Calculated properties

crystal, symmetry, system, theory, remark, work function [eV]
Ag2In2Sn(100) surface, P4/mbm, film 4.1 angstroms in thickness, DFT (r2SCAN), -, 4.0
Heusler ZrNi2Ga(110) surface, -, film 8.5 angstroms in thickness, rev-vdW-DF2, -, 4.0
CaY2Te3, -, "(010) thin film, around 9 angstroms thick, outermost calcium swapped out for lead", DFT (r2SCAN), -, 3.1
PtNi3(10-10) surface, R-3m, film 6.8 angstroms in thickness, DFT (r2SCAN), -, 4.9
Ti4W(001) surface, P2_1/m, film 6.9 angstroms in thickness, r²SCAN+SOC, -, 3.3
HfIr2In, I4/mmm, "(100) surface, 6.4 Å film", DFT-PBEsol, -, 4.4
Ta3NbP4(100) surface, Imm2, film 8.2 angstroms in thickness, r²SCAN+SOC, -, 4.2
Ni8Sb(001) surface, I4/mmm, film 3.6 angstroms in thickness, DFT (r2SCAN), -, 4.7
Ru3Al2B2, Cmmm, "(100) surface, 4.5 Å film", DFT-PBEsol, -, 4.6
GaGe2Bi, -, "(110) film, about 8 Å thick, with Sb for the outermost Bi", hybrid DFT (HSE06), doubtful: this k-mesh is coarse for a metal, 4.5
Y4N3(11-20) surface, R-3m, film 8.6 angstroms in thickness, r²SCAN+D3(BJ)-ATM, -, 2.9
MoRhCo2(11-20) surface, P3m1, film 5.3 angstroms in thickness, r²SCAN+rVV10, -, 4.5
NbSe5, -, two-dimensional structure, HSEsol, doubtful, 4.4
TiCu2, Cmcm, "(010) surface, 9.0 Å film", SCAN+rVV10, -, 4.7
Nb8Pd(001) surface, Fmmm, film 6.9 angstroms in thickness, DFT-PBEsol, -, 4.7
Rh3Cu(11-20) surface, P-6m2, film 5.3 angstroms in thickness, DFT (r2SCAN), -, 4.6